Compound  Space group  Case  Theory  Mean tensile surface stress (τ11 + τ22)/2 [N/m]
K2FeP2O7  P-421m  (001) surface, ending in 2 K over 2 O  r2SCAN+U  -0.4
tetragonal HfScSb(100) surface  #129  outermost layer HfScSb, subsurface HfScSb  r2SCAN  2.2
MgHg3Te4  Pmn21  (010) surface, ending in Hg2Te2 over MgHgTe2  r2SCAN+rVV10  0.2
BaCuAs  P63/mmc  (0001) surface, ending in half a plane of Ba over CuAs  r2SCAN+rVV10  0.7
diamond-cubic germanium(111) surface  #227  outermost layer Ge, subsurface Ge  r2SCAN  -0.5
monoclinic Al2Fe3B2(10-1) surface  #10  outermost layer Al, subsurface Fe  r2SCAN  2.3
hexagonal Be2Mn(10-11) surface  #194  outermost layer a half layer of Be, subsurface 2 Be  r2SCAN  0.6
orthorhombic AlPd2Sr2(010) surface  #43  outermost layer a half layer of Al, subsurface Sr  r2SCAN  1.0
tetragonal In2CuAsSe2(001) surface  #119  outermost layer a half layer of Cu, subsurface Se  r2SCAN+rVV10  0.2
perovskite NiLiH3(111) surface  -  outermost layer a half layer of Ni, subsurface LiH3  r2SCAN  1.1
tetragonal Mn3Nb5(110) surface  #123  outermost layer Mn3Nb5, subsurface Mn3Nb5  r2SCAN  3.8
orthorhombic BiSbS3(100) surface  #62  outermost layer S, subsurface Sb  r2SCAN+rVV10  0.2
trigonal CuPdBa6(0001) surface  #163  outermost layer a half layer of Cu, subsurface 3 Ba  r2SCAN  -0.1
TaMo2O6  P42nm  (100) surface, ending in 3 O over TaMo2  r2SCAN+U  0.4
tetragonal HfBa4As4(110) surface  #137  outermost layer 2 Ba, subsurface 2 As  r2SCAN+rVV10  0.6
Cu2FeSnS4  P-42m  (110) surface, ending in half a plane of Cu over S  r2SCAN  0.4
L21 AlZrCo2(100) surface  -  outermost layer a half layer of Co, subsurface ZrAl  r2SCAN  2.7
cubic IrCoTaMg(110) surface  #216  outermost layer IrCoTaMg, subsurface IrCoTaMg  r2SCAN  2.6
orthorhombic MnLaN2(100) surface  #59  outermost layer MnLaN2, subsurface MnLaN2  r2SCAN  0.7
orthorhombic silver sulfate(111) surface  #70  outermost layer Ag, subsurface O  r2SCAN  0.8
trigonal Sc6O(0001) surface  #162  outermost layer 3 Sc, subsurface O  r2SCAN  1.0
hexagonal Ir3LuB2(0001) surface  #191  outermost layer a half layer of Ir, subsurface LuB2  r2SCAN  -0.5
orthorhombic Sn2CuPr(010) surface  #63  outermost layer Sn, subsurface Pr  r2SCAN  2.6
ZrP2  Pnma  (210) surface, ending in Zr over 2 P  r2SCAN  0.9
orthorhombic Sn2Nb(001) surface  #70  outermost layer a half layer of Sn, subsurface Sn  r2SCAN  2.3
monoclinic BiKP2S6(100) surface  #4  outermost layer S, subsurface S  r2SCAN  0.1
D019 Co3W(0001) surface  #194  outermost layer Co3W, subsurface Co3W  r2SCAN  2.3
LaAuSe2  Pbcm  (110) surface, ending in Se over La  r2SCAN+rVV10  0.8
trigonal In3Ni2(10-10) surface  #164  outermost layer a half layer of In, subsurface NiIn  r2SCAN  1.5
LiPd2Tl  I4/mmm  (112) surface, ending in LiPd2Tl over LiPd2Tl  r2SCAN  0.9
orthorhombic silicon diselenide(100) surface  #72  outermost layer Se, subsurface Si  r2SCAN+rVV10  0.0
monoclinic In2Co3O8(31-1) surface  #12  outermost layer 2 O, subsurface Co  r2SCAN  2.3